## CuMg2(AsO4)2 (P-1, No. 2), at 300 K
r²SCAN results
cubic forces at classical thermal displacements percent of harmonic: 16
four phonon percent of heat carrying phonons scattering: 6
tunnelling percent of conductivity: 3

## β-MnTe2O5, at 300 K
r2SCAN+U results
cubic forces at classical thermal displacements percent of harmonic: 17
four phonon percent of heat carrying phonons scattering: 10
tunnelling percent of conductivity: 21

## lithium iron(III) diphosphate (LiFeP2O7) (P21, No. 4), at 300 K
r2SCAN+U results
cubic forces at classical thermal displacements percent of harmonic: 13
four phonon percent of heat carrying phonons scattering: 16
tunnelling percent of conductivity: 8

## ScAsO3 (C2/c, No. 15), at 600 K
r²SCAN results
cubic forces at classical thermal displacements percent of harmonic: 20
four phonon percent of heat carrying phonons scattering: 8
tunnelling percent of conductivity: 18